Simulation summary

α-cristobalite SiO₂(101) slab with single (Q3) silanols at a coverage of 4.9 nm⁻², C atom (in C10H24MoN3; bonded to 3 H and N; one of 2 alike) of the adsorbed product of the step O-H* + Mo(NtBu)2(NMe2)2 → O-Mo(NtBu)2(NMe2)* + HNMe2, adsorbed at an areal density of 0.61/nm²
functional: PBEsol ΔSCF on r2SCAN+rVV10 geometries
remark: its lab check passed, but had no case like this; the product may have lower forms
C 1s XPS binding energy referred to the vacuum level of the surface before adsorption and calibrated to a single measured peak: 291.18 eV